Fe₂Zr₂Ta₃ (space group C2/m) by AM05 -> calculated band gap 0.00 eV
SnTlCaNa (space group F4̄3m) by GGA-PBEsol (remark: doubtful: the gap is so narrow that the bands may be crossed or inverted) -> calculated band gap 0.13 eV
TaPtS₂Se₂ (space group C2/m), on the lattice of HfTaS2Se2 by TM -> calculated band gap 0.00 eV
PdCoTi₂ (space group P4/mmm) by PBEsol+SOC -> calculated band gap 0.00 eV
Cd2Al2Se3Te2 (space group P-3m1), +3% biaxial strain in the (0001) plane, other dimensions held by PBEsol+D3 -> calculated band gap 0.97 eV
As₄Te₅ (space group P2₁/m) by evGW@r²SCAN -> calculated band gap 1.52 eV
RhCuAg₂Co₂ (space group C2/m) by GGA-PBEsol -> calculated band gap 0.00 eV
lithium aluminate (space group P6₃/mmc), at 8 GPa by HSE -> calculated band gap 5.95 eV
Bi₃S₄ (space group R3̄m), +1.6% biaxial strain in the (0001) plane, other dimensions held by vdW-DF-cx -> calculated band gap 0.00 eV
MoRu5 (space group Cmmm) by revTPSS -> calculated band gap 0.00 eV
GePBr (space group P63mc) by HSEsol -> calculated band gap 0.83 eV
GaCdTiMg (space group Pmmm), -1.5% biaxial strain in the (010) plane, other dimensions held by LDA+SOC -> calculated band gap 0.00 eV
AlIn₂P₂As (space group P3m1), +0.8% biaxial strain in the (0001) plane by TASK -> calculated band gap 1.73 eV
CsInSnF6 (space group P312) by PBEsol0 -> calculated band gap 5.48 eV
C₁₁H₁₅AuCl₂N₂O₂ (space group P1) by HSE06+D3(BJ) -> calculated band gap 2.74 eV
cubic tin telluride, -2.4% uniaxial strain along [001] by AM05 -> calculated band gap 0.00 eV; vs observed: unstrained SnTe (NaCl type, Fm-3m): band gap = 0.18 eV (at L)
hcp niobium by GGA-PBEsol -> calculated band gap 0.00 eV; vs observed: Nb (phase not stated): band gap = 0 eV (a metal, no gap)
niobium pentoxide (space group C2/m), +4.5% shear strain between [001] and [010] by DD-r²SCANH -> calculated band gap 5.08 eV; vs observed: unstrained Nb2O5 (phase not stated): band gap = 3.4 eV (approximate)
ZnKCl₃ (space group Pm3̄m) by HSE03 -> calculated band gap 2.86 eV
BiTlCuCs (space group R3m) by HSE -> calculated band gap 0.00 eV
Ga₅RhFe₄ (space group P4/mmm) by GGA-PBEsol -> calculated band gap 0.00 eV
tetragonal lutetium pyrogermanate by DSH -> calculated band gap 7.35 eV
ZnAgSbSe₂ (space group P2₁/m) by HSE -> calculated band gap 0.18 eV
CuLa₃GeS₇ (space group P6₃) by HSE -> calculated band gap 2.71 eV; vs observed: band gap = 2.57 eV (hexagonal, approximate value)